Computed values

[rev-vdW-DF2//r²SCAN+rVV10] amorphous ZrF4, reaction Zr* + 4 F* + HNMe2(g) → Zr vacancy + ZrF3(NMe2)(g) + HF(g) at a top Zr atom (originally bonded to 6 F), 1.39 nm² cell (remark: r2SCAN+rVV10 missed its lab check on which materials etch; one site of one small amorphous model): overall reaction energy per atom removed = 3.48 eV
[HSE06-D3(BJ)//r²SCAN+rVV10] FeF3(s) in R-3c, etch reaction FeF3(s) + 2 CH4(g) → FeF(CH3)2(g) + 2 HF(g) (remark: only r2SCAN+rVV10 has a lab check's verdict): overall reaction energy per atom removed = 5.07 eV
[rev-vdW-DF2//r²SCAN+rVV10] α-AlF3(01-12) at the hexacoordinated surface site, reaction Al* + 3 F* + 2 CF3COOH(g) → Al vacancy + AlF(CF3COO)2(g) + 2 HF(g) at a top Al atom (originally bonded to 6 F), in-plane supercell area: 1.92 nm2 (remark: r2SCAN+rVV10 missed its lab check on which materials etch): overall reaction energy per atom removed = 4.86 eV
[RPBE//r²SCAN+rVV10] MnCl2 (10-14) surface, reaction Mn* + 2 Cl* + NH3(g) → Mn vacancy + MnCl(NH2)(g) + HCl(g) at a top Mn atom (originally bonded to 5 Cl), in-plane supercell area: 1.58 nm2 (remark: r2SCAN+rVV10 missed its lab check on which materials etch): overall reaction energy per atom removed = 2.33 eV
[HSE06-D3(BJ)//r²SCAN+rVV10] six-coordinated surface site of GaF3(01-12), reaction Ga* + 3 F* + 2 HNMe2(g) → Ga vacancy + GaF(NMe2)2(g) + 2 HF(g) at a top Ga atom (originally bonded to 6 F), in-plane supercell area: 2.01 nm2 (remark: r2SCAN+rVV10 missed its lab check on which materials etch): overall reaction energy per atom removed = 4.78 eV
[RPBE//r²SCAN+rVV10] MgF2(s) in P42/mnm, etch reaction MgF2(s) + 2 THF(g) → MgF2(THF)2(g) (remark: only r2SCAN+rVV10 has a lab check's verdict): overall reaction energy per atom removed = 1.39 eV
[HSE06-D3(BJ)//r²SCAN+rVV10] HfF4(100) with one added HfF4 unit, reaction Hf* + 4 F* + HNMe2(g) → HfF3(NMe2)(g) + HF(g) at the added Hf atom (originally bonded to 6 F), 1.52 nm² cell (remark: r2SCAN+rVV10 missed its lab check on which materials etch): overall reaction energy per atom removed = 2.73 eV
[RPBE//r²SCAN+rVV10] TiO2(s) in P42/mnm, etch reaction TiO2(s) + 4 iPrOH(g) → Ti(OiPr)4(g) + 2 H2O(g) (remark: only r2SCAN+rVV10 has a lab check's verdict): overall reaction energy per atom removed = 0.17 eV
[HSE06-D3(BJ)//r²SCAN+rVV10] fluorinated m-HfO2(-111) with 18.3 F/nm², reaction Hf* + 4 F* + 4 HCOOH(g) → Hf vacancy + Hf(HCOO)4(g) + 4 HF(g) at a top Hf atom (originally bonded to 6 F; already out on the surface, 6.3 Å from its lattice site), rebuilt surface, 1.31 nm² simulation cell (remark: r2SCAN+rVV10 missed its lab check on which materials etch; the last uptake includes an O atom's return to its site; the surface has many rebuilt forms, and lower ones may exist; the surface is metastable, as it has a lower form): overall reaction energy per atom removed = 3.20 eV
[r²SCAN+rVV10] bulk ZnCl2 in Pna21, etch reaction ZnCl2(s) + 2 HI(g) → ZnI2(g) + 2 HCl(g): overall reaction energy per atom removed = 1.09 eV
[RPBE//r²SCAN+rVV10] bulk PbF2 in Fm-3m, etch reaction PbF2(s) + 2 HBr(g) → PbBr2(g) + 2 HF(g) (remark: only r2SCAN+rVV10 has a lab check's verdict): overall reaction energy per atom removed = 0.27 eV
[HSE06-D3(BJ)//r²SCAN+rVV10] SrF2 (111) surface, reaction Sr* + 2 F* + 2 CH3COOH(g) → Sr vacancy + Sr(CH3COO)2(g) + 2 HF(g) at a top Sr atom (originally bonded to 7 F), in-plane supercell area: 1.29 nm2 (remark: r2SCAN+rVV10 missed its lab check on which materials etch): overall reaction energy per atom removed = 5.87 eV
[RPBE//r²SCAN+rVV10] Ga2O3(s) in C2/m, etch reaction 1/2 Ga2O3(s) + 3 HCl(g) + DME(g) → GaCl3(DME)(g) + 1.5 H2O(g) (DME = 1,2-dimethoxyethane) (remark: only r2SCAN+rVV10 has a lab check's verdict): overall reaction energy per atom removed = -1.40 eV
[r²SCAN+rVV10] clean CuO(111) slab, reaction Cu* + 2 H(Me2amd)(g) → Cu vacancy holding 2 H + Cu(Me2amd)2(g) (Me2amd = N,N'-dimethylacetamidinate) at a top Cu atom (originally bonded to 3 O), in-plane supercell area: 1.39 nm2 (remark: this method missed its lab check on which materials etch; another spin state is close in energy; r2SCAN+rVV10 distorts this crystal's cell): overall reaction energy per atom removed = 0.38 eV
[HSE06-D3(BJ)//r²SCAN+rVV10] HfF4(-111), reaction Hf* + 4 F* + 3 Sn(acac)2(g) → Hf vacancy + HfF(acac)3(g) + 3 SnF(acac)(g) at a top Hf atom (originally bonded to 6 F), 1.78 nm² cell (remark: r2SCAN+rVV10 missed its lab check on which materials etch): overall reaction energy per atom removed = 1.87 eV
[r²SCAN+rVV10] LaCl3(10-10), reaction La* + 3 Cl* + NH3(g) → La vacancy + LaCl2(NH2)(g) + HCl(g) at a top La atom (originally bonded to 8 Cl), 1.96 nm² cell (remark: this method missed its lab check on which materials etch): overall reaction energy per atom removed = 6.31 eV
[r²SCAN+rVV10] ScF3(100) at its fivefold site, reaction Sc* + 3 F* + 3 CF3COOH(g) → Sc vacancy + Sc(CF3COO)3(g) + 3 HF(g) at a top Sc atom (originally bonded to 5 F), 1.62 nm² cell (remark: this method missed its lab check on which materials etch; includes a rearrangement of the surface; the vacancy's form may be peculiar to r2SCAN+rVV10): overall reaction energy per atom removed = 5.02 eV
[ωB97M-V//r²SCAN+rVV10] BaF2(111), reaction Ba* + 2 F* + 2 CH3OH(g) → Ba vacancy + Ba(OCH3)2(g) + 2 HF(g) at a top Ba atom (originally bonded to 7 F), 1.48 nm² cell (remark: r2SCAN+rVV10 missed its lab check on which materials etch): overall reaction energy per atom removed = 7.70 eV
[HSE06-D3(BJ)//r²SCAN+rVV10] fluorinated (110) surface of rutile SnO2 bearing 9.3 F atoms per nm², reaction Sn* + 4 F* + 2 CH3SH(g) → Sn vacancy + SnF2(SCH3)2(g) + 2 HF(g) at a top Sn atom (originally bonded to 5 O and 1 F), in-plane supercell area: 1.29 nm2 (remark: r2SCAN+rVV10 missed its lab check on which materials etch; sensitive to the slab's thickness): overall reaction energy per atom removed = 4.99 eV
[RPBE//r²SCAN+rVV10] HfOF2 in the amorphous phase, reaction Hf* + 4 F* + 2 Hacac(g) → Hf vacancy + HfF2(acac)2(g) + 2 HF(g) at a top Hf atom (originally bonded to 6 F), in-plane supercell area: 1.39 nm2 (remark: r2SCAN+rVV10 missed its lab check on which materials etch; one site of one small amorphous model): overall reaction energy per atom removed = 0.95 eV
[rev-vdW-DF2//r²SCAN+rVV10] YF3 (010) surface, reaction Y* + 3 F* + 3 HBr(g) → Y vacancy + YBr3(g) + 3 HF(g) at a top Y atom (originally bonded to 8 F), in-plane supercell area: 1.66 nm2 (remark: r2SCAN+rVV10 missed its lab check on which materials etch): overall reaction energy per atom removed = 5.81 eV
[HSE06-D3(BJ)//r²SCAN+rVV10] NiF2(110), reaction Ni* + 2 F* + pyridine(g) → Ni vacancy + NiF2(py)(g) (py = pyridine) at a top Ni atom (originally bonded to 5 F), 1.20 nm² cell (remark: not checked against measurements): overall reaction energy per atom removed = 3.69 eV
[RPBE//r²SCAN+rVV10] ZnF2 (101) surface, reaction Zn* + 2 F* + 2 Al(CH3)3(g) → Zn vacancy + Zn(CH3)2(g) + 2 AlF(CH3)2(g) at a top Zn atom (originally bonded to 5 F), in-plane supercell area: 1.32 nm2 (remark: r2SCAN+rVV10 missed its lab check on which materials etch): overall reaction energy per atom removed = -0.37 eV
[rev-vdW-DF2//r²SCAN+rVV10] bulk FeCl2 in C2/m, etch reaction FeCl2(s) + pyridine(g) → FeCl2(py)(g) (py = pyridine) (remark: only r2SCAN+rVV10 has a lab check's verdict): overall reaction energy per atom removed = 0.54 eV